Computed values

Gd₃Si₅/CdSe(101̄0) metal-semiconductor junction; DFT-r2SCAN; specific interface energy γ_i -0.864 J/m2
Y₅Si₃/Si(111) metal-semiconductor junction; DFT-r2SCAN; specific interface energy γ_i 0.470 J/m2
Gd/BeTe(110) metal-semiconductor junction; DFT-r2SCAN; specific interface energy γ_i -1.37 J/m2
V5Si3 on Si(110); DFT-r2SCAN; specific interface energy γ_i 1.62 J/m2